Computed values

| formula | symmetry | case | functional | remark | result |
|---|---|---|---|---|---|
| AgSbO₃ | Pn-3 | element: Ag, temperature: 600, vacancies: 0 | PET-MAD corrected by r2SCAN, by classical dynamics | - | log Ag tracer diffusivity (or upper bound) in the defect-free crystal at 600 K -5.03 log₁₀ of cm²/s; base-10 logarithm of the silver ion conductivity (or its upper limit) in the pristine crystal at 600 K from molecular dynamics using a DFT-corrected interatomic potential -0.10 S/cm; activation energy for Ag diffusion in the perfect crystal from MD with a DFT-corrected potential 0.10 eV |
| MoVAgS₄ | Cmcm | element: Ag, temperature: 600, vacancies: 0 | PET-MAD corrected by r2SCAN+rVV10, by classical dynamics | - | log Ag tracer diffusivity (or upper bound) in the defect-free crystal at 600 K -4.63 log₁₀ of cm²/s; base-10 logarithm of the silver ion conductivity (or its upper limit) in the pristine crystal at 600 K from molecular dynamics using a DFT-corrected interatomic potential 0.04 S/cm; activation energy for Ag diffusion in the perfect crystal from MD with a DFT-corrected potential 0.19 eV |
| SnCdAg₂S₄ | Pm | - | PET-MAD corrected by r2SCAN+rVV10, by classical dynamics | an upper limit | log Ag tracer diffusivity (or upper bound) in the defect-free crystal at 600 K -8.39 log₁₀ of cm²/s |
| Ag₂SO₂ | P2₁3 | element: Ag, temperature: 600, vacancies: 0 | PET-MAD corrected by r2SCAN, by classical dynamics | an upper limit | log Ag tracer diffusivity (or upper bound) in the defect-free crystal at 600 K -5.70 log₁₀ of cm²/s; base-10 logarithm of the silver ion conductivity (or its upper limit) in the pristine crystal at 600 K from molecular dynamics using a DFT-corrected interatomic potential -0.81 S/cm |